Task: estimate the r²SCAN with HSE06 band edges result for Rh_Si in α-silicon nitride in P31c, No. 159 (on the 6c site with 4 N neighbours at a mean 1.74 Å, with the pure elements as reservoirs) (remark: not checked against measurements).
Answer: defect formation energy at mid-gap 6.71 eV and stable charge state q at midgap EF -1 e

Task: estimate the r²SCAN with HSE06 band edges + a polaron self-interaction correction result for Na_Si in sinoite (disilicon dinitride oxide) (with the pure elements as reservoirs) (remark: not converged with the cell's size; not checked against measurements).
Answer: defect formation energy at mid-gap 7.37 eV and stable charge state q at midgap EF -2 e

Task: estimate the DFT-HSE06 result for interstitial Mg in GeSi3 in P-4m2 (an ordered alloy, with the pure elements as reservoirs) (remark: a lower state may be missing; not checked against measurements).
Answer: defect formation energy at mid-gap 1.84 eV, stable charge state q at midgap EF 2 e, defect formation energy at the valence band maximum (q = +2) 0.92 eV and defect formation energy at the valence band maximum (q = +1) 1.65 eV

Q: What does DFT-HSE06 give for Sn on Zn's site in zinc-blende ZnSe in F-43m (with the pure elements as reservoirs) (remark: not checked against measurements)?
A: The defect formation energy at mid-gap is 2.26 eV, the stable charge state q at midgap EF is 2 e, the defect formation energy at the valence band maximum (q = +2) is -0.16 eV, the defect formation energy at the valence band maximum (q = +1) is 1.06 eV and the defect formation energy at the valence band maximum (q = 0) is 2.57 eV.

Task: estimate the DFT-HSE06 result for Ge_C in carbon in Fd-3m, No. 227 (with the pure elements as reservoirs) (remark: not checked against measurements).
Answer: defect formation energy at mid-gap 6.72 eV, stable charge state q at midgap EF 0.00 e and defect formation energy at the valence band maximum (q = 0) 6.72 eV

Q: What does DFT-HSE06 give for Br_Se in cristobalite-like germanium diselenide in I-42d, No. 122 (with the pure elements as reservoirs) (remark: not checked against measurements)?
A: The defect formation energy at mid-gap is 0.56 eV, the stable charge state q at midgap EF is 1 e, the defect formation energy at the valence band maximum (q = +1) is -0.68 eV and the defect formation energy at the valence band maximum (q = -1) is 2.20 eV.

Q: What does rev-vdW-DF2 with HSE06 band edges give for Ga_Pb in PZT 50/50 in R3m, No. 160 (on the 3a site with 9 O neighbours at a mean 2.77 Å, with the pure elements as reservoirs) (remark: not checked against measurements)?
A: The defect formation energy at mid-gap is 0.73 eV and the stable charge state q at midgap EF is 1 e.

Task: estimate the r²SCAN with HSE06 band edges result for Gd_Zr in t-zirconium dioxide (with the pure elements as reservoirs) (remark: the guest's 4f shell is frozen; not checked against measurements).
Answer: defect formation energy at mid-gap 0.99 eV and stable charge state q at midgap EF -1 e